{"formula": "tetragonal Ir4PtGa5", "sg": "P4/mmm, #123", "xc": "r2SCAN", "minimum Ir–Ga interatomic distance [Å]": 2.62, "minimum Pt–Ga interatomic distance [Å]": 2.73}
{"formula": "monoclinic Cs3SmTb2Te6", "sg": "C2/m, #12", "xc": "r2SCAN+rVV10", "minimum Tb–Te interatomic distance [Å]": 3.11, "minimum Sm–Te interatomic distance [Å]": 3.15, "minimum Cs–Te interatomic distance [Å]": 3.76}
{"formula": "trigonal CoSnTeO6", "sg": "P-31c, #163", "xc": "r2SCAN+U", "minimum Te–O interatomic distance [Å]": 1.94, "minimum Sn–O interatomic distance [Å]": 2.06, "minimum Co–O interatomic distance [Å]": 2.17}
{"formula": "tetragonal YNi4In6", "sg": "I-42m, #121", "xc": "r2SCAN", "minimum Ni–In interatomic distance [Å]": 2.55, "dNN(Ni–Ni) [Å]": 2.55, "minimum Y–Ni interatomic distance [Å]": 3.20}
{"formula": "rhombohedral Y2Ir5B2", "sg": "R-3m, #166", "xc": "r2SCAN", "minimum Ir–B interatomic distance [Å]": 2.15, "dNN(Ir–Ir) [Å]": 2.68, "minimum Y–Ir interatomic distance [Å]": 3.09}
{"formula": "tetragonal ZrVGe", "sg": "P4/nmm, #129", "xc": "r2SCAN", "minimum V–Ge interatomic distance [Å]": 2.61, "minimum Zr–Ge interatomic distance [Å]": 2.76}
{"formula": "Fe2SiS4", "sg": "Pnma", "xc": "r2SCAN", "minimum Si–S interatomic distance [Å]": 2.12, "minimum Fe–S interatomic distance [Å]": 2.42}
{"formula": "hexagonal Sc5InGa3", "sg": "P63/mcm, #193", "xc": "r2SCAN", "minimum Sc–Ga interatomic distance [Å]": 2.77, "minimum Sc–In interatomic distance [Å]": 2.94, "dNN(Sc–Sc) [Å]": 3.03}